[DFT-r2SCAN] AlRu2MoN4 (P3m1): electronic density of states near the Fermi level (within about 0.2 eV) = 0.428 states/eV per atom
[DFT-HSE06] Ti3Ru3GeSi2 (P-62m): electronic density of states near the Fermi level (within about 0.2 eV) = 0.422 states/eV per atom
[DFT-PBEsol] TiRuCo2Si5 (P3m1): electronic density of states near the Fermi level (within about 0.2 eV) = 0.296 states/eV per atom
[DFT-r2SCAN] Nb3Ni4 (I4/mmm): electronic density of states near the Fermi level (within about 0.2 eV) = 0.605 states/eV per atom
[MS1] Sc2InO (R-3m), at 1.5 GPa: electronic density of states near the Fermi level (within about 0.2 eV) = 0.305 states/eV per atom, mean Fermi speed = 5.032 10⁵ m/s
[DFT-r2SCAN] D022 TaAl3: electronic density of states near the Fermi level (within about 0.2 eV) = 0.150 states/eV per atom, mean Fermi speed = 3.329 10⁵ m/s
[DFT-r2SCAN] Sc3Mn2IrSnGe2 (Amm2), +1.5% uniaxial strain along [010]: electronic density of states near the Fermi level (within about 0.2 eV) = 0.411 states/eV per atom, spin polarisation near the Fermi level = -3.18 %, largest atomic spin magnetic moment = 3.540 Bohr magnetons
[DFT (LDA)] B2 RuGa (Pm-3m): electronic density of states near the Fermi level (within about 0.2 eV) = 0.894 states/eV per atom, mean Fermi speed = 4.862 10⁵ m/s
[DFT-PBEsol] Ti5Cd3 (Cmmm): electronic density of states near the Fermi level (within about 0.2 eV) = 1.241 states/eV per atom, G_Hill = 46.07 GPa, E_VRH = 121.2 GPa, polycrystalline Poisson's ratio ν (Hill average) = 0.315, speed of sound (longitudinal, polycrystalline) = 5.004 km/s, speed of sound (shear waves, polycrystal) = 2.598 km/s
[DFT-PBEsol] CoCu7 (P-6m2), on the lattice of AgCu7: electronic density of states near the Fermi level (within about 0.2 eV) = 0.790 states/eV per atom, spin polarisation near the Fermi level = -54.73 %, largest atomic spin magnetic moment = 1.324 Bohr magnetons
[BLYP] LaAu4Cd3 (P4/mmm): electronic density of states near the Fermi level (within about 0.2 eV) = 0.406 states/eV per atom
[DFT (LDA)] SrVF6 (Fm-3m): electronic density of states near the Fermi level (within about 0.2 eV) = 0.995 states/eV per atom, spin polarisation near the Fermi level = 100 %, largest atomic spin magnetic moment = 0.919 Bohr magnetons
[r2SCAN+D3(BJ)] SbSe2 (P6_3/mmc): electronic density of states near the Fermi level (within about 0.2 eV) = 0.499 states/eV per atom, structural energy difference relative to the C2/m form = 260.2 meV per atom
[optB88-vdW] Ta4AuC2Sb (P-6m2), on the lattice of Ta4AuC2As: electronic density of states near the Fermi level (within about 0.2 eV) = 0.265 states/eV per atom
[DFT-r2SCAN] SrCuF6 (C2/m), on the lattice of CaCuF6: electronic density of states near the Fermi level (within about 0.2 eV) = 0.496 states/eV per atom
[HLE17] Sc4BiSe3 (Pmmm), -1.2% uniaxial strain along [010]: electronic density of states near the Fermi level (within about 0.2 eV) = 0.700 states/eV per atom